1. monoclinic hafnium dioxide, Ta_Hf–Hᵢ pair, charge -1, spin 1/2, about C1 symmetry, nucleus: Ta with 1 H at 1.79 Å and 7 O at 2.07 to 2.31 Å, part of the defect and with the most spin: hybrid DFT (HSE06) integrated spin magnetization in the atom's Voronoi volume 0.708 electrons, atomic s spin population ρ_s (PAW sphere) 0.078 electrons, p-orbital spin population in the atom's PAW sphere 0.001 electrons, integrated d spin density inside the atomic PAW sphere 0.706 electrons, f-orbital spin population in the atom's PAW sphere 0.001 electrons
2. tetragonal rutile stannic oxide, S_O center, charge +1, spin 1/2, about C2v symmetry, nucleus: Sn with 5 O at 1.96 to 2.10 Å and 1 S at 2.40 Å, 2.4 Å from the atom with the most spin, mean of 2 alike: DD-PBE0 on HSE06 geometries (remark: this charge is never the stable one) integrated spin magnetization in the atom's Voronoi volume -0.005 electrons
3. 4H-SiC (space group P63mc), vanadium (V, which isn't a vacancy) on Si's site next to interstitial F, 4H polytype, charge +1, spin 1/2, on the quasi-cubic site of Si, about C1 symmetry, nucleus: V with 1 F at 1.85 Å, 4 C at 1.91 to 2.14 Å and 3 Si at 2.52 to 2.57 Å, part of the defect and with the most spin: DD-PBE0 on HSE06 geometries integrated spin magnetization in the atom's Voronoi volume 0.907 electrons
4. tetragonal hafnium orthosilicate (space group I4₁/amd, No. 141), F_O–Y_Hf pair, charge +1, spin 1/2, about Cs symmetry, nucleus: Hf with 8 O at 2.04 to 2.27 Å, 2.27 Å from the atom with the most spin: hybrid DFT (HSE06) integrated spin magnetization in the atom's Voronoi volume -0.009 electrons, p-orbital spin population in the atom's PAW sphere -0.001 electrons, integrated d spin density inside the atomic PAW sphere -0.008 electrons
5. zinc-blende SiGe (space group F4̄3m, No. 216), P_Ge–Oᵢ pair, an ordered alloy, charge 0, spin 1/2, about Cs symmetry, nucleus: Si with 1 P at 2.31 Å and 3 Ge at 2.39 to 2.41 Å, 2.31 Å from the atom with the most spin: hybrid DFT (HSE06) (remark: this charge is never the stable one; probably depends on the cell's size; sensitive to the k-mesh) integrated spin magnetization in the atom's Voronoi volume 0.051 electrons, atomic s spin population ρ_s (PAW sphere) 0.003 electrons, p-orbital spin population in the atom's PAW sphere 0.009 electrons, integrated d spin density inside the atomic PAW sphere 0.003 electrons
6. alpha-aluminium oxide (space group R3̄c, No. 167), C_Al–Ga_Al pair, charge 0, spin 1/2, about C1 symmetry, nucleus: Al with 6 O at 1.75 to 2.17 Å, 3.15 Å from the atom with the most spin, mean of 2 alike: PBEsol on HSE06 geometries (remark: this charge is never the stable one) integrated spin magnetization in the atom's Voronoi volume 0.009 electrons
7. wurtzite AlN (space group P63mc), Mn on Al's site, charge +2, spin 1, about C3v symmetry, nucleus: Mn with 4 N at 1.80 to 1.81 Å, part of the defect and with the most spin: PBEsol on HSE06 geometries integrated spin magnetization in the atom's Voronoi volume 1.765 electrons
8. HfZrO4 (space group Pc), F on O's site next to Ga on Hf's site, polar orthorhombic phase, Hf and Zr in alternate (001) planes, charge +1, spin 1/2, on the O site with 2 Hf and 1 Zr at a mean 2.11 Å, about C1 symmetry, nucleus: Hf with 7 O at 2.01 to 2.40 Å, 2.4 Å from the atom with the most spin: r2SCAN on HSE06 geometries (remark: a lower, rearranged state exists) integrated spin magnetization in the atom's Voronoi volume -0.009 electrons
9. cubic yttrium(III) oxide (space group Ia3̄, No. 206), Al_Y–N_O pair, charge +2, spin 1/2, on the Y site with 6 O at a mean 2.28 Å, about C1 symmetry, nucleus: Y with 6 O at 2.19 to 2.54 Å, 3.47 Å from the atom with the most spin: hybrid DFT (HSE06) integrated spin magnetization in the atom's Voronoi volume 0.004 electrons, atomic s spin population ρ_s (PAW sphere) 0.001 electrons, p-orbital spin population in the atom's PAW sphere 0.004 electrons, integrated d spin density inside the atomic PAW sphere 0.002 electrons, f-orbital spin population in the atom's PAW sphere 0.001 electrons
10. C (space group Fd-3m), Mg on C's site next to Si on C's site, charge +1, spin 1/2, about Cs symmetry, nucleus: C with 3 C at 1.52 to 1.54 Å and 1 Si at 1.82 Å, 3.0 Å from the atom with the most spin, mean of 2 alike: r2SCAN on HSE06 geometries (remark: probably depends on the cell's size) integrated spin magnetization in the atom's Voronoi volume 0.018 electrons
11. zinc-blende GaP (space group F-43m), O on P's site next to interstitial H, charge +1, spin 1/2, about Cs symmetry, nucleus: Ga with 1 H at 2.19 Å and 3 P at 2.33 to 2.34 Å, with the most spin: PBEsol on HSE06 geometries (remark: this charge is never the stable one) integrated spin magnetization in the atom's Voronoi volume 0.238 electrons
12. monoclinic zirconium oxide, Ga_Zr–Nb_Zr pair, charge -1, spin 1/2, about C1 symmetry, nucleus: Zr with 7 O at 2.06 to 2.27 Å, 3.43 Å from the atom with the most spin: r2SCAN on HSE06 geometries integrated spin magnetization in the atom's Voronoi volume 0.009 electrons
13. hexagonal La2O3 (space group P-3m1), Si on La's site next to interstitial H, charge +1, spin 1/2, about C1 symmetry, nucleus: La with 7 O at 2.33 to 2.80 Å and 1 H at 2.79 Å, with the most spin: r2SCAN on HSE06 geometries (remark: this charge is never the stable one; probably depends on the cell's size) integrated spin magnetization in the atom's Voronoi volume 0.148 electrons